Computed values

Compound & Symmetry & Functional & Computed least direct gap with spin-orbit coupling [eV] \\
\hline
NaTaF6 & Fm-3m & DFT-r2SCAN & 6.99 \\
sodium calcium tantalum sulfide NaCaTaS4 & P21/m, #11 & r2SCAN+rVV10 & 2.62 \\
cesium tin fluoride CsSnF3 & Pnma, #62 & DFT-r2SCAN & 4.11 \\
cesium lead bismuth bromide CsPb2BiBr8 & P2/m, #10 & r2SCAN+rVV10 & 1.94 \\